SOGGA run on ordered SrZnGe₀.₅Sn₀.₅ in P6̄m2 finished: DOS within ~0.4 eV of EF = 0.320 states/eV per atom
hybrid DFT (HSE06) run on La-Bi compound LaBi₃ in I4/mmm, (100) face, d_slab = 9.4 Å finished: work function = 3.69 eV
DFT (r2SCAN) run on SrO2 in Cmcm, (100) surface, 7.7 Å film finished: electron affinity = 1.36 eV
rev-vdW-DF2 run on palladium bismuth selenide PdBiSe in P3m1, neutral nitrogen interstitial (Nᵢ), 27-atom supercell, referenced to the pure elements (remark: doubtful: it includes the strain energy of another functional's geometry) finished: formation enthalpy = 1.66 eV
DFT (PBEsol) run on cesium rubidium telluride CsRbTe₃ in Cc, substitutional arsenic impurity at the tellurium site (As_{Te}) (5-fold site), substituted fraction x = 1/18 finished: net magnetic moment of the simulation cell (spin only) = 1 μB, largest on-site spin moment = 0.285 μB
DFT (r2SCAN) run on Hg₆Zn₅CdSe₄Te₈ in Fmm2 finished: ΔEf = -0.41 eV atom⁻¹
DFT (r2SCAN) run on V-W compound V₂W in Fd3̄m, neutral vacancy on the tungsten sublattice (v_{W}), 24-atom supercell finished: DOS within ~0.4 eV of EF = 0.845 states/eV per atom
DFT (PBEsol) run on Hf3Mn2Pd in P4/mmm, (110) surface, 4.5 Å film finished: surface energy σ = 2.06 J m⁻²